DFT results

Zr3Se4Te2, V_Se⁰ center (site 2 of 2) in a sheet, 27-atom host supercell, chemical potentials taken from the elemental phases
functional: r2SCAN+D3(BJ)-ATM+SOC
remark: doubtful: it includes the strain energy of another functional's geometry
formation energy: 3.4 eV

Mg2InGa (P4/mmm), neutral In-on-Mg antisite, 32-atom cell, from the pure elements
functional: LDA
remark: doubtful: it includes the strain energy of another functional's geometry
formation energy: 0.2 eV

Sn3GeSi2N8 (R3m), neutral Sn-on-Si antisite (4-fold site), 28-atom cell, from the pure elements
functional: r2SCAN+rVV10
formation energy: 2.2 eV

Ta7Mo (Pmmm), Mo_Ta⁰ center (site 4 of 5), 32-atom supercell, Mo-rich conditions
functional: SevenNet-l3i5 (machine-learned potential)
formation energy: -0.3 eV

Co13Ni3 (Amm2), neutral Co-on-Ni antisite (next to 9 Co and 3 Ni), 32-atom cell, Ni-rich
functional: r2SCAN
formation energy: 0.1 eV

Ca2Pd2Si (Fdd2), Si_Pd⁰ center, 30-atom host supercell, chemical potentials taken from the elemental phases
functional: MACE-MPA-0 (machine-learned potential)
formation energy: 0.9 eV

Na2TiF6 (P-31m), V_Na⁰ center, 27-atom host supercell, chemical potentials taken from the elemental phases
functional: rMS-RPBEl
remark: doubtful: it includes the strain energy of another functional's geometry
formation energy: 6.3 eV

CuC4N2H4Cl2, V_Cl⁰ center in a sheet, 26-atom host supercell, chemical potentials taken from the elemental phases
functional: PBEsol
formation energy: 1.0 eV

Ba4CaAl5Sn (P-6m2), neutral Al vacancy (3-fold site), 33-atom cell, from the pure elements
functional: r2SCAN
formation energy: 1.1 eV

TcF2Cl2 (Cmmm), Tc_Cl⁰ center, 30-atom host supercell, chemical potentials taken from the elemental phases
functional: PET-OMat-S (machine-learned potential)
remark: doubtful: it includes the strain energy of another functional's geometry
formation energy: 3.4 eV

BaCuBiAs (P4/nmm), As_Cu⁰ center, 32-atom host supercell, chemical potentials taken from the elemental phases
functional: PET-OMat-S (machine-learned potential)
formation energy: 0.8 eV

NbW3Se6Te2 (Pm), Li_i⁰ center, 24-atom host supercell, chemical potentials taken from the elemental phases
functional: MS1
remark: doubtful: it includes the strain energy of another functional's geometry
formation energy: -1.1 eV